| compound | space group | method | remark | E_form [eV/atom] |
|---|---|---|---|---|
| Ag₂Cu₂Cd₂SnGeSe₈ | C2, monoclinic | vdW-DF-cx | doubtful: it includes the strain energy of another functional's geometry | -0.22 |